MACE-MPA-0 (machine-learned potential) gives pseudowollastonite-type O3SiSr ((010) plane strained biaxially by -0.5%) an E_strain of 0.341 meV/atom and a direction-averaged in-plane stress σip (positive for tension) of -0.710 GPa. GAM gives AgIr5 (P4/mmm) an atomic volume of 15.0 Å3/atom. HSE06 gives NiZn (Pm-3m) (on the lattice of NiNb) a calculated energy gap of 0.00 eV. PET-OMat-S (machine-learned potential) predicts that CoGa2O6 (Pnnm) has a frequency of the lowest Γ-point optical mode (negative values denote imaginary frequencies) of 49.09 1/cm. PBEsol gives ordered Mg0.25Cd0.75Se (C2/m) (+2% axial strain in the [100] direction) an atomic volume of 22.1 Å3/atom. PET-OMAD-S (machine-learned potential) predicts that SeSn3Te5Zn3 (P2/m) has an atomic volume of 25.7 Å3/atom. HSE06 gives Cu2Ni7 (P-62m) (remark: doubtful) an E_f of 0.00 eV atom⁻¹. r2SCAN predicts that Ag5Sc (C2/m) has a calculated energy gap of 0.00 eV. LDA gives CHf2N4Ti3 (I4mm) ((110) plane strained biaxially by -3%) a calculated energy gap of 0.00 eV. HSE06 gives Sr2BiSbO2S3 (P1) a calculated energy gap of 1.87 eV. PET-MAD-S 1.6 (machine-learned potential) predicts that Ag3F7Hf (R3m) has a B0 of 59 GPa. PBEsol gives Mg4CdZnS6 (P2/m) a B0 of 82 GPa. LDA gives ordered TiTa0.5Nb0.5CuAl5 (I4/mmm) an average DOS within approximately ±0.4 eV of the Fermi level of 0.679 states/eV per atom. PBEsol gives gamma-GeMg2O4 a stiffness matrix element C44 of 115.6 GPa, a Poisson's ratio (Voigt–Reuss–Hill average) of 0.254, an isotropic aggregate VP of 8.370 km s⁻¹, a polycrystalline shear wave velocity of 4.807 km s⁻¹ and a Debye temperature derived from elastic moduli of 736.2 K. As measured, it has a C44 of 126 GPa (spinel, single crystal, 298 K), a longitudinal speed of sound of 8.54 km/s (spinel, polycrystal) and a transverse speed of sound of 4.9 km/s (spinel, polycrystal). SOGGA11 predicts that B2CoGaO6 (R-3) (FM state) (remark: doubtful: it includes the strain energy of another functional's geometry) has an E_f of -1.46 eV atom⁻¹. HSE06 predicts that CoIrNiSi6 (P3m1) has a calculated energy gap of 0.00 eV.